According to DFT-r2SCAN, Pd at the Σ5 (001) twist grain boundary in bcc Mo (most stable site, one solute atom per 0.99 nm²) has a shortest Pd-Mo distance from the solute of 2.53 Å, a Bader charge of the Pd solute of -0.92 e and a Voronoi volume of the Pd solute of 16.5 Å³.